LAK + Landauer transport gives bcc-Mo(110)/Cl/bcc-Mo(110) with an interfacial Cl areal density of 7.1 nm⁻² (lower layer first, close-packed rows parallel) (remark: the same calculation in r2SCAN missed its lab check on sharp joins of pure metals; an idealized interface) a specific resistance of 1.31 fΩ m², a mean electron reflection probability of 59.4 % and a Landauer conductance per area of 0.4538 ×10¹⁵ S/m². LAK + Landauer transport gives the Σ3 (55-1)/(117)[1-10] asymmetric tilt grain boundary in fluorite NiSi2 (remark: the same calculation in r2SCAN missed its lab check on pure metals' clean boundaries) a specific resistance of 4.19 fΩ m², a mean electron reflection probability (incident from the (55-1) grain) of 69.1 %, a mean electron reflection probability (incident from the (117) grain) of 67.5 % and a Landauer conductance per area of 0.1629 ×10¹⁵ S/m². LAK + Landauer transport predicts that the (11-21)[1-100] symmetric tilt grain boundary in AlB2-type TiB2 (remark: the same calculation in r2SCAN missed its lab check on pure metals' clean boundaries) has a specific resistance of 3.45 fΩ m², a mean electron reflection probability of 54.9 % and a Landauer conductance per area of 0.1592 ×10¹⁵ S/m². r2SCAN + Landauer transport predicts that the metal/barrier/metal stack of fcc Rh(111), 4 atomic planes of NaCl-structure ZrN(001), and fcc Rh(111) (bottom/middle/top, surface cell ratio 5:3:5, ε_max = 1.6%, in-plane rotation of close-packed rows between adjacent crystals 14° (lower interface), 14° (upper interface), leads co-oriented) (remark: this method missed its lab check on sharp joins of pure metals; an idealized interface; it has moments that may be an artifact) has a specific resistance of 19.3 fΩ m², a mean electron reflection probability of 97.7 % and a Landauer conductance per area of 0.05066 ×10¹⁵ S/m².